First-principles data

Crystal	Space group	Functional	Electron effective mass [m₀]
Ba3SiS5	P-43m	TASK	0.62
CaPb2Te3	P-3m1	r²SCAN+SOC	0.10